Computed values

## a-HfO₂ (6.7 OH/nm²), surface Hf atom (bonded to 6 O and H; 3.3 Å below the adsorbate-free surface's top heavy atom) beside intact adsorbed SiHMe3, adsorbed at an areal density of 0.84/nm²
PBEsol ΔSCF on r2SCAN+rVV10 geometries results
remark: its lab check passed, but had no case like this; one small patch, and a learned potential made the glass; less sure for a transition metal in a compound
Hf 4f7/2 chemical shift referenced to the substrate's own Hf 4f7/2 line: 0.19 eV